1. Y3Sc2Cu3 in Immm: r2SCAN partial DOS of Y 4d states at EF per eV and Y atom 0.89, partial DOS of Sc 3d states at EF per eV and Sc atom 1.19, partial DOS of Cu 3d states at EF per eV and Cu atom 0.10
2. Ca₂YPt in #38: r2SCAN imaginary dielectric function ε2 (interband only) at 0.5 eV 55, imaginary dielectric function ε2 (interband only) at 0.75 eV 50, imaginary dielectric function ε2 (interband only) at 1 eV 37, imaginary dielectric function ε2 (interband only) at 1.25 eV 28, imaginary dielectric function ε2 (interband only) at 1.5 eV 19, imaginary dielectric function ε2 (interband only) at 2 eV 9.3